Computed values

crystal & space group & system & theory & result & measured \\
\hline
beta-NaFeO2-type magnesium silicon nitride & - & -1.2% equibiaxial strain in (010) & PBEsol & min. optical phonon freq. at Γ (imag. as negative) 214.2 cm^-1; average high-frequency dielectric constant 4.414 & - \\
tetragonal tin(IV) oxide & I4$_1$/amd & with the lattice vectors of TiO$_2$ & PBEsol & min. optical phonon freq. at Γ (imag. as negative) 81.45 cm^-1; average high-frequency dielectric constant 3.560; long-wavelength index of refraction (isotropic average) 1.887; signed birefringence (n$_ε$ − n$_ω$) 0.031 & unstrained SnO2 (P42/mnm): electronic permittivity 4.1 (approximate value), refractive index 1.997 (at 589 nm); unstrained SnO2 (cassiterite (tetragonal), P42/mnm): size of the birefringence 0.096 \\
rhombohedral TlLiF$_4$ & R$\bar{3}$m & - & PBE & min. optical phonon freq. at Γ (imag. as negative) -141.7 cm^-1 & - \\
tetragonal aluminium thiophosphate & P$\bar{4}$2c & +3% (001) biaxial strain, out-of-plane dimension fixed & PBE+D3(BJ) & min. optical phonon freq. at Γ (imag. as negative) 60.00 cm^-1 & - \\
tetragonal ZrHfPb$_2$O$_6$ & P4/mmm & at 4 GPa & LDA & min. optical phonon freq. at Γ (imag. as negative) -137.6 cm^-1 & - \\
rhombohedral Al$_2$TiLaO$_6$ & R32 & - & PBE & min. optical phonon freq. at Γ (imag. as negative) -210.9 cm^-1 & - \\
cubic Ru$_4$N & Pm$\bar{3}$m & - & PET-OMat-S (machine-learned potential) & min. optical phonon freq. at Γ (imag. as negative) -174.8 cm^-1 & - \\
tungsten(IV) selenide & - & 2D sheet, -0.5% equibiaxial in-plane strain & r²SCAN & min. optical phonon freq. at Γ (imag. as negative) 173.9 cm^-1 & - \\
tetragonal Ga$_3$Y$_2$N$_5$ & I4/mmm & with the lattice vectors of Y$_2$Sc$_3$N$_5$ & PBEsol & min. optical phonon freq. at Γ (imag. as negative) -268.4 cm^-1 & - \\
rhombohedral Ag$_2$Ge$_2$O$_3$ & R$\bar{3}$m & - & PBEsol & min. optical phonon freq. at Γ (imag. as negative) -119.1 cm^-1 & - \\
AlB2-type NbB2 & P6/mmm & -2% uniaxial strain along [0001] & r²SCAN & min. optical phonon freq. at Γ (imag. as negative) 432.9 cm^-1 & - \\
ScLu2AlO6 & P-6m2 & - & PBE & min. optical phonon freq. at Γ (imag. as negative) 71.05 cm^-1 & - \\
tetragonal Ca$_4$BaSi$_3$ & P4/mmm & - & PBE & min. optical phonon freq. at Γ (imag. as negative) 63.93 cm^-1 & - \\
tetragonal LiPN$_2$ & I$\bar{4}$2d & -1% equibiaxial strain in (001) & PBE & min. optical phonon freq. at Γ (imag. as negative) 326.6 cm^-1 & - \\
tetragonal AlGa$_2$PAs$_2$ & I$\bar{4}$m2 & - & PBEsol & min. optical phonon freq. at Γ (imag. as negative) 77.73 cm^-1 & - \\
rhombohedral AlGaO$_3$ & R3m & - & PBE+D3(BJ) & min. optical phonon freq. at Γ (imag. as negative) 105.7 cm^-1; average high-frequency dielectric constant 3.798; long-wavelength index of refraction (isotropic average) 1.949 & - \\
orthorhombic NbVO$_4$ & Pmma & - & PBE & min. optical phonon freq. at Γ (imag. as negative) 21.31 cm^-1 & - \\
HfWC2 & P4/mmm & on the lattice of HfTaC2 & PET-MAD-S 1.6 (machine-learned potential) & min. optical phonon freq. at Γ (imag. as negative) 94.43 cm^-1 & - \\
fluorite-type CoSi2 & Fm-3m & +2% biaxial strain in the (001) plane, other dimensions held & PBEsol & min. optical phonon freq. at Γ (imag. as negative) 307.4 cm^-1 & - \\
tetragonal SnFe$_2$PbO$_6$ & P4/mmm & - & PET-OMat-S (machine-learned potential) & min. optical phonon freq. at Γ (imag. as negative) -188.6 cm^-1 & - \\
hexagonal FeNaN & P6$_3$mc & -1% equibiaxial strain in (10$\bar{1}$0) & PET-OMat-S+D3(BJ) (machine-learned potential) & min. optical phonon freq. at Γ (imag. as negative) 56.62 cm^-1 & - \\
tetragonal ordered Sn$_{0.75}$Ge$_{0.25}$ & P$\bar{4}$m2 & - & r²SCAN & min. optical phonon freq. at Γ (imag. as negative) 47.20 cm^-1 & - \\
AgNiCu2 & P4mm & - & SevenNet-l3i5 (machine-learned potential) & min. optical phonon freq. at Γ (imag. as negative) 83.69 cm^-1 & - \\
cubic Zn$_3$Zr & Pm$\bar{3}$m & - & LDA & min. optical phonon freq. at Γ (imag. as negative) 109.7 cm^-1 & - \\
tetragonal Ga$_8$CuLu$_2$ & P4/mmm & - & PBE & min. optical phonon freq. at Γ (imag. as negative) 56.59 cm^-1 & - \\
rhombohedral GeBi$_2$Se$_2$Te$_2$ & R3m & - & rVV10 & min. optical phonon freq. at Γ (imag. as negative) 32.28 cm^-1 & - \\
monoclinic ScCuSi$_2$O$_6$ & C2/c & - & MACE-MPA-0 (machine-learned potential) & min. optical phonon freq. at Γ (imag. as negative) 53.07 cm^-1 & - \\
rhombohedral ordered GaTe$_{0.5}$Se$_{0.5}$ & R3m & - & revPBE+D3(BJ) & min. optical phonon freq. at Γ (imag. as negative) 49.08 cm^-1 & - \\
L12 Ni$_3$Ti & Pm$\bar{3}$m & - & SevenNet-0 (machine-learned potential) & min. optical phonon freq. at Γ (imag. as negative) 165.9 cm^-1 & - \\
molybdenum(IV) telluride & - & 2D sheet & r²SCAN & min. optical phonon freq. at Γ (imag. as negative) 117.6 cm^-1 & - \\
tetragonal hafnium(IV) silicate & I$\bar{4}$m2 & - & PBEsol & min. optical phonon freq. at Γ (imag. as negative) 162.0 cm^-1 & - \\
rhombohedral Mn$_2$BiScO$_6$ & R3 & - & PET-OMat-S (machine-learned potential) & min. optical phonon freq. at Γ (imag. as negative) 121.2 cm^-1 & - \\